Calculated properties

DFT-PBEsol predicts that GaN (wurtzite), Sc content 4.17% of cation sites (no applied stress, one SQS realization with cell contents Ga46Sc2N48) has a cell length a of 3.196 Å and a cell length c of 5.194 Å.
DFT-r2SCAN gives Ca2Cu2Ga (No. 71) (lattice parameters a < b < c) a cell length a of 4.271 Å, a unit-cell parameter b of 5.346 Å and a cell length c of 8.978 Å.